DFT results

Formula, Symmetry, Case, Functional, Remark, Result
diffusion of the pair of substitutional Cu and a vacancy on Ti sites along the Σ3 (111)[1-10] symmetric tilt grain boundary in rock-salt TiN, -, -, PBEsol, not checked against measurements, "migration energy along [1-10] 3.12 eV; migration energy along [11-2] 3.12 eV; lowest activation energy for migration along the boundary minus that in the bulk 0.12 eV; migration barrier in the easiest direction minus the bulk's, plus the segregation energy 0.24 eV"
hexagonal zirconium diboride, "P6/mmm, hexagonal", "vacancy-mediated migration of In, on Zr's site, paired with a vacancy of Zr", optB86b-vdW on r2SCAN geometries, not checked against measurements; activation energies built on it missed their lab check, "activation energy for migration within the (001) plane 5.18 eV; upper bound on the migration barrier for three-dimensional diffusion 8.50 eV; peak energy of the highest impurity–vacancy exchange step, measured from the most strongly bound impurity–vacancy pair 0.84 eV"
fluorite calcium fluoride, -, "Br diffusing interstitially, path: the lowest for long-range travel within one plane, charge -1", DD-r2SCAN, not checked against measurements, "migration energy barrier 0.33 eV; ΔV_m (> 0 if the migration barrier rises under compression) -6.5 Å3; minimum ∂E_m/∂ε_biax over orientations, (001) plane, tensile strain positive -5 meV/%; biaxial strain sensitivity of the activation energy for migration, (001) plane, tension positive, signed maximum over orientations 85 meV/%; lower limit over orientations of the slope of hopping barrier versus tensile strain, uniaxial loading along [110] -91 meV/%; largest (most positive) strain coefficient of the migration energy among orientations, under uniaxial tension along [110] 88 meV/%"
diffusion of the pair of substitutional P and a vacancy on Si sites in bulk fluorite CoSi2, -, -, PBEsol, not checked against measurements, activation energy for migration 1.88 eV